First-principles data

Q: What does derived from the RPA on formation and cohesion (on PBEsol's orbitals) give for Zn₂SiS₄ (No. 121)?
A: The RPA formation energy per S atom is -1.57 eV.